DFT results

When In substituting for Pd in Co3PdN in Pm-3m (1 in 8) is calculated with HSEsol, the N(E) within ~0.4 eV of E_F is 0.229 states/eV per atom, the degree of spin polarisation around E_F is -59.81 %, the net spin magnetic moment per cell is 45.12 Bohr magnetons and the maximum site-projected spin moment is 2.041 Bohr magnetons.
When NbW₄CN₄ in P3m1 is calculated with OFR2, the N(E) within ~0.4 eV of E_F is 0.388 states/eV per atom.
We ran DFT (PBEsol) on W₂MoAl in Ama2 and found that its N(E) within ~0.4 eV of E_F is 0.393 states/eV per atom.
We ran DFT (PBEsol) on the neutral Va(Zr) defect (site 1 of 4) in Zr₄VCN₄ in P1 (30-atom cell) and found that its N(E) within ~0.4 eV of E_F is 0.327 states/eV per atom.
When a neutral Zn-on-Sn antisite in La2Zn5Sn in P21/m (32-atom cell) is calculated with r2SCAN meta-GGA, the N(E) within ~0.4 eV of E_F is 0.509 states/eV per atom.
We ran r2SCAN meta-GGA on Ag₃Al in C2/c and found that its N(E) within ~0.4 eV of E_F is 0.276 states/eV per atom.
We ran DFT (PBEsol) on Ni₁₇PtSi₆ in C2 and found that its N(E) within ~0.4 eV of E_F is 0.778 states/eV per atom.
We ran r²SCAN+SOC on the Zr(Ti) defect in Ti₂In₅ in P4/mbm (1 in 8) and found that its N(E) within ~0.4 eV of E_F is 0.621 states/eV per atom.